PbGe7 (No. 115) | GFN1-xTB (tight binding) | elastic constant C33: 93.19 GPa | elastic constant C44: 30.09 GPa | Poisson's ratio (Voigt–Reuss–Hill average): 0.321 | longitudinal wave velocity of the polycrystalline aggregate: 4.183 km/s | aggregate shear-wave velocity V_S: 2.147 km/s | θ_D^el: 241.2 K
Sr3Ga (P4/mmm) | DFT (LDA) | elastic constant C33: 27.78 GPa | elastic constant C44: 16.58 GPa | Poisson's ratio (Voigt–Reuss–Hill average): 0.279 | longitudinal wave velocity of the polycrystalline aggregate: 3.298 km/s | aggregate shear-wave velocity V_S: 1.825 km/s | θ_D^el: 182.3 K
Rh6CrY (No. 123) | DFT-PBEsol | elastic constant C33: 327.2 GPa | elastic constant C44: 130.1 GPa | Poisson's ratio (Voigt–Reuss–Hill average): 0.276 | longitudinal wave velocity of the polycrystalline aggregate: 5.888 km/s | aggregate shear-wave velocity V_S: 3.275 km/s | θ_D^el: 446.4 K
SnSe (No. 186) | r2SCAN+rVV10 | elastic constant C33: 28.45 GPa | elastic constant C44: 12.29 GPa | Poisson's ratio (Voigt–Reuss–Hill average): 0.257 [experimental value: SnSe (Pnma): Poisson's ratio = 0.37 (ultrasonic pulse echo)]